DFT results

Q: What does HSE06 give for interstitial Fe in 3C-SiC in F-43m (charge +2)?
A: The shortest Fe–Si distance around Fe (×4) is 2.08 Å, the harmonic iron–silicon stretch constant for the 4 closest silicon atoms is 14.3 eV/Å², the shortest Fe–C distance around Fe (×6) is 2.14 Å and the harmonic iron–carbon stretch constant for the 6 closest carbon atoms is 5.3 eV/Å².

Q: What does PBEsol give for Fe replacing Ge (FeGe) in zinc-blende GeSi (ordered model, q = -1, S = 1/2) (remark: rough, as its electronic state depends on the k-points)?
A: The shortest Fe–Si interatomic distance is 2.21 Å, the radial force constant of the shortest Fe–Si pair is 10.0 eV/Å², the distance from Fe to each of its 2nd to 4th closest Si neighbours is 2.22 Å and the bond-stretching force constant between iron and each of its 2nd to 4th closest silicon atoms is 8.8 eV/Å².

Q: What does HSE06 give for the Fe interstitial (Fe_{i}) in Si-I (q = +1, 3 unpaired spins) (remark: its small supercell probably lowers the symmetry; rough, as its electronic state depends on the k-points)?
A: The Fe–Si distance (5th nearest Si atom) is 2.65 Å, the bond-stretching force constant k between Fe and its 5th closest Si atom is 1.3 eV/Å², the iron–silicon separation for the 6th to 7th closest neighbouring silicon atoms is 2.68 Å, the Fe–Si stretching force constant for the 6th to 7th nearest Si atoms is 1.2 eV/Å², the iron–silicon separation for the 8th to 10th closest neighbouring silicon atoms is 2.81 Å and the Fe–Si stretching force constant for the 8th to 10th nearest Si atoms is 1.3 eV/Å².